Simulation summary

Compound & Symmetry & Case & Method & Remark & Theoretical bandgap [eV] & lab value \\
\hline
MgZr2Zn & P4/mmm & - & HSE & - & 0.00 & - \\
MoS3 & Imma & +2% biaxial strain in the (001) plane, other dimensions held & HSE & - & 0.00 & - \\
Cd$_{3}$Hg$_{2}$S$_{4}$Te & Imm2 & -1.5% biaxial strain in the (100) plane & evGW0@r2SCAN & - & 0.75 & - \\
Au$_{2}$CS$_{3}$ & P2$_{1}$/m & - & HISS & - & 0.88 & - \\
ScAlSn & I4/mmm & - & GGA-PBEsol & - & 0.00 & - \\
BaAu$_{4}$Sb & F-43m & - & HSE & - & 0.00 & - \\
CaMgAgAlS$_{4}$ & I-4 & - & HSE & - & 3.24 & - \\
Ba$_{4}$N$_{2}$BrI & R-3m & - & HSE & - & 1.96 & - \\
NaGeAs & P6$_{3}$mc & on the lattice of NaGeP & GGA-PBEsol & - & 0.41 & - \\
CaHfO$_{3}$ & Cmcm & - & DD-r2SCANH & - & 5.82 & - \\
InSbS$_{3}$ & C2/m & +1% biaxial strain in the (100) plane, other dimensions held & rVV10 & - & 1.00 & - \\
B3 AlP & - & -1% biaxial strain in the (110) plane & r2SCANh & - & 2.27 & unstrained AlP (zincblende, F-43m): band gap = 2.43 eV (300 K, indirect) \\
In$_{4}$AlSb$_{5}$ & I-4m2 & - & HISS & - & 1.07 & - \\
Rb$_{2}$TiCl$_{6}$ & P-3m1 & on the lattice of Cs2TiCl6 & RS-DDH & - & 4.94 & - \\
NaAgF6 & R-3 & - & GGA-PBEsol & - & 1.68 & - \\
Ga$_{5}$PAs$_{2}$Sb$_{2}$ & Imm2 & - & PBEsol+D3(BJ) & doubtful: the result may owe much to the strain of another method's geometry & 0.00 & - \\